First-principles data

LC-ωPBE-D3(BJ)/SMD//B3LYP-D4 gives Si–Si bond cleavage in the SiGe cluster model SiF3-Si(SiH3)2GeH3 by F⁻ in aqueous solution (3 added explicit waters, c(etchant) = 1 mol/L, along the associative path) (remark: this method missed its lab check; in ωB97M-V/SMD it lies below a neighboring minimum, so is no barrier from that side) a relative Gibbs energy of TS4 (2 H transfers, 25 °C, separated reactants taken as zero) of 23.9 kJ/mol.
r2SCAN on r2SCAN+rVV10 geometries predicts that a C atom (bonded to H, 2 C and Co; one of 5 alike) of intact adsorbed CoCp(CO)2 on Ir(111)-(2×2) with 0.25 ML of O in fcc sites (surface coverage 0.98 nm⁻²) (remark: at best metastable, as a reacted form is lower; a bond of the surface opens) has a ground-state partial charge on C from Bader analysis of -0.09 e and a max–min spread in initial-state C 1s chemical shifts among like atoms of 0.12 eV.
HSE06+D3(BJ)//r2SCAN+rVV10 gives Zn_n (n = 2) on bare rutile-phase TiO2(110) (adsorption only, no surface reaction) (remark: the same calculation in r2SCAN+rVV10 missed its lab check; the program warned about an electronic state; depends on the slab's thickness) a flat-lying to heaped or upright conversion energy of 0.47 eV.
G0W0@ωB97X-D3(BJ)//ωB97X-D3(BJ) predicts that gaseous TaCl5(SMe2) (name: pentachloro(dimethyl sulfide)tantalum) (remark: not checked against measurements) has an electron binding energy of occupied level 1, numbered downward from the highest with degenerate levels taken together of 10.3 eV, an electron binding energy of occupied level 2, numbered downward from the highest with degenerate levels taken together of 10.6 eV, an electron binding energy of occupied level 3, numbered downward from the highest with degenerate levels taken together of 11.3 eV, an electron binding energy of occupied level 4, numbered downward from the highest with degenerate levels taken together of 11.8 eV, an electron binding energy of occupied level 5, numbered downward from the highest with degenerate levels taken together of 12.6 eV and an electron binding energy of occupied level 6, numbered downward from the highest with degenerate levels taken together of 13.0 eV.
PBEsol ΔSCF on r2SCAN+rVV10 geometries gives a C atom (bonded to 3 H and Si; one of 3 alike) of intact adsorbed SiMe3Cl on amorphous HfO2 surface at a coverage of 6.7 F atoms per nm² (surface coverage 0.84 nm⁻²) (remark: its lab check passed, but had no case like this; one small patch, and a learned potential made the glass; the surface is metastable, as it has a lower form) a C 1s BE (vs. E_vac of the adsorbate-free surface, one-point calibration to experiment) of 290.44 eV.
optB86b-vdW on r2SCAN geometries predicts that a Sn atom occupying a C lattice site (Sn_C) in Mo2C [Pbcn] (remark: not checked against measurements) has a defect formation energy of dissolved Sn, carbon chemical potential from diamond, Sn from its bulk of 7.33 eV.
transition-state theory on r2SCAN+rVV10 gives a single Al adatom on Cu(100) under 3% of biaxial compression (remark: not checked against measurements; the prefactor is assumed, and may be tenfold off) a kex per path, adatom ↔ surface atom (T = 25 °C) of 0.017 s⁻¹, a kex per path, adatom ↔ surface atom (T = 100 °C) of 14 s⁻¹, a kex per path, adatom ↔ surface atom (T = 250 °C) of 31000 s⁻¹ and a kex per path, adatom ↔ surface atom (T = 400 °C) of 2.2e+06 s⁻¹.
PBEsol predicts that a foreign Co atom on the (111) crystal face of Rh [Fm-3m] (Co dopant occupying a surface Rh lattice site in the middle of the terrace, one dopant per 8.0 Å step length, non-reconstructed (332) vicinal slab, 12.3 Å terraces, close-packed B-step with a triangular microfacet) has a vertical distance above the unrelaxed terrace plane of -0.14 Å and a minimum Co-Rh distance of 2.55 Å.
transition-state theory with Eckart tunneling on PBE0-D3(BJ)//ωB97X-D3(BJ) gives the gas-phase abstraction Cu(iPr-amd) + NH2 → Cu(CH3CH(CH3)NC(CH3)NC(CH3)CH3) + NH3 (iPr-amd: N,N'-diisopropylacetamidinate) (remark: not checked against measurements; in ωB97M-V at 300 °C it's limited by collisions, so only an upper bound; overstated, as the saddle lies below the reactants) a log₁₀ of the rate coefficient in cm³ molecule⁻¹ s⁻¹ at 100 °C in the high-pressure limit of -9.2, a log₁₀ of the rate coefficient in cm³ molecule⁻¹ s⁻¹ at 200 °C in the high-pressure limit of -9.2, a log₁₀ of the rate coefficient in cm³ molecule⁻¹ s⁻¹ at 300 °C in the high-pressure limit of -9.1 and a log₁₀ of the rate coefficient in cm³ molecule⁻¹ s⁻¹ at 400 °C in the high-pressure limit of -9.1.
r2SCAN on HSE06 geometries gives Y on Hf's site next to interstitial H in HfSiO4 [I41/amd] (charge -1, spin 1/2, about C1 symmetry, nucleus: H with 2 Si at 1.87 to 1.97 Å, 4 O at 1.90 to 2.11 Å and 1 Y at 2.71 Å, part of the defect and with the most spin) (remark: this charge is never the stable one) an A_iso(¹H) of 1243 MHz, an axial component b of the ¹H hyperfine tensor (with A∥ = a + 2b) of -4.52 MHz and a spin density integrated over the atom's Voronoi cell of 0.583 electrons.
RPBE//rev-vdW-DF2 predicts that N2H4 adsorbed on Ru(10-15) precovered with 0.6 cymene per nm² (1.69 nm² cell, cymene: p-cymene) (remark: the same calculation in rev-vdW-DF2 missed its lab check on clean surfaces; the search may have missed a lower arrangement of the layer; the clean surface's cell may differ in width) has a shift in adsorption energy vs. the clean surface (positive if weaker) of 0.24 eV.
ωB97X-D3(BJ) predicts that the reaction of Ir(NH2)F5 with NH3 to form Ir(NH2)2F4 and HF in the gas phase has a r_Ir–N (new bond in product 1) of 1.94 Å, a Mayer's bond order for the new iridium-nitrogen bond in the first-listed product of 1.05, a q_Hirshfeld(Ir) in product 1 of 0.60 e, a H-F bond length in the second product (bond formed by the reaction) of 0.93 Å and a H–F Mayer bond order in the second product (new bond) of 0.97.
r2SCAN predicts that a Tc atom occupying an In lattice site (Tc_In) in zinc-blende InP [F-43m] (total magnetic moment 1 μB for q = +1 and 0 μB for q = 0) (remark: such values missed their lab check) has an energy released on relaxing charge state +1 from the equilibrium geometry of charge state 0 to its own of 0.08 eV, a mean number of phonons emitted (Huang–Rhys factor) on relaxing in charge state +1 from the charge 0 geometry of 4.0, an effective vibrational quantum ħΩ at charge +1 along the generalized coordinate Q between charge states +1 and 0 of 17 meV, an energy released on relaxing charge state 0 from the equilibrium geometry of charge state +1 to its own of 0.09 eV, a mean number of phonons emitted (Huang–Rhys factor) on relaxing in charge state 0 from the charge +1 geometry of 4.0 and an effective vibrational quantum ħΩ at charge 0 along the generalized coordinate Q between charge states +1 and 0 of 18 meV.
harmonic transition-state theory on RPBE//rev-vdW-DF2 predicts that adsorbed Mo(OH)Cl4 splitting into adsorbed MoCl4 and OH on tetragonal MoSi2(110) with Mo/Si termination has a log10 of the rate constant of the forward reaction in s⁻¹ at 200 °C of 6.3, a log10 of the rate constant of the forward reaction in s⁻¹ at 300 °C of 7.5, a log10 of the rate constant of the forward reaction in s⁻¹ at 400 °C of 8.4 and a log10 of the reverse rate constant in s⁻¹ at 300 °C, per site at unit coverages of 5.4.
DD-PBE0 on HSE06 geometries gives Al on Hf's site next to N on O's site in HfZrO4 [Pc] (polar orthorhombic phase, Hf and Zr in alternate (001) planes, charge +3, spin 1/2, on the O site with 2 Hf and 1 Zr at a mean 2.11 Å, about C1 symmetry, nucleus: N with 2 O at 1.32 to 1.34 Å and 1 Al at 1.94 Å, part of the defect and with the most spin) an isotropic part of the nitrogen-14 hyperfine tensor of 40.7 MHz, a nitrogen-14 anisotropic hyperfine parameter (A∥ − a)/2 of 34.7 MHz, a ¹⁴N quadrupole coupling constant e²qQ/h of 4.80 MHz and a spin density integrated over the atom's Voronoi cell of 0.568 electrons.
r2SCAN+rVV10 gives K in an interstitial position (K_i) in ZnTe [F-43m] a Q_Bader(K), q = +1 of 0.66 e.